When cubic Nb-Mo compound NbMo (No. 221) is calculated with optB88-vdW, the density of states within about 0.2 eV of the Fermi energy is 0.598 states/eV per atom, the mean carrier speed at the Fermi energy is 8.366 10⁵ m/s, the Hill shear modulus is 80.70 GPa, the E_VRH is 215.7 GPa, the unscreened plasma energy averaged over polarisation directions is 8.324 eV and the orientationally averaged ρλ figure of merit is 6.309 10⁻¹⁶ Ω m².
We ran DFT-LDA on YGaPb (F-43m) and found that its density of states within about 0.2 eV of the Fermi energy is 0.700 states/eV per atom, its mean carrier speed at the Fermi energy is 5.325 10⁵ m/s, its elastic stiffness coefficient c11 is 67.09 GPa, its elastic stiffness coefficient c12 is 47.69 GPa and its elastic stiffness coefficient c44 is -14.25 GPa.
When LuAuGe (P63mc) (at 4 GPa) is calculated with PBE+SOC (remark: doubtful), the density of states within about 0.2 eV of the Fermi energy is 0.136 states/eV per atom.
When yuanjiangite (AuSn) is calculated with WC, the density of states within about 0.2 eV of the Fermi energy is 0.320 states/eV per atom and the mean carrier speed at the Fermi energy is 11.43 10⁵ m/s.
When Heusler LiPd2Ge (Fm-3m) (-3% uniaxial strain along [001]) is calculated with DFT-LDA, the density of states within about 0.2 eV of the Fermi energy is 0.467 states/eV per atom and the mean carrier speed at the Fermi energy is 6.682 10⁵ m/s.
We ran DFT (PBEsol) on tetragonal VMoN (vanadium molybdenum nitride) (No. 109) and found that its density of states within about 0.2 eV of the Fermi energy is 0.475 states/eV per atom, its unscreened plasma energy averaged over polarisation directions is 3.541 eV, its ħω_p,ab is 3.465 eV, its ħω_p,c is 3.689 eV, its orientationally averaged ρλ figure of merit is 14.57 10⁻¹⁶ Ω m² and its basal-plane ρλ is 15.66 10⁻¹⁶ Ω m².
When tetragonal Ti-Ta-W compound TiTaW2 (No. 99) is calculated with optB88-vdW, the density of states within about 0.2 eV of the Fermi energy is 1.163 states/eV per atom and the mean carrier speed at the Fermi energy is 4.312 10⁵ m/s.
We ran PW91 on trigonal Ti-Ag compound TiAg (No. 164) and found that its density of states within about 0.2 eV of the Fermi energy is 0.903 states/eV per atom and its mean carrier speed at the Fermi energy is 2.390 10⁵ m/s.
We ran DFT (r2SCAN) on α-NiS (No. 194) and found that its density of states within about 0.2 eV of the Fermi energy is 0.663 states/eV per atom and its mean carrier speed at the Fermi energy is 3.266 10⁵ m/s.
We ran DFT (PBEsol) on hexagonal Ru-Al compound RuAl (No. 194) (in the AgAl lattice) and found that its density of states within about 0.2 eV of the Fermi energy is 1.188 states/eV per atom and its mean carrier speed at the Fermi energy is 3.178 10⁵ m/s.
We ran DFT-LDA on cubic Ni2AgGe (nickel silver germanide) (No. 225) (in the Ni2AgSn lattice) and found that its density of states within about 0.2 eV of the Fermi energy is 0.707 states/eV per atom, its mean carrier speed at the Fermi energy is 4.708 10⁵ m/s and its maximum site-projected spin moment is 0.000 μ_B.
We ran WC on diamond-cubic Ge (Fd-3m) and found that its density of states within about 0.2 eV of the Fermi energy is 0.020 states/eV per atom.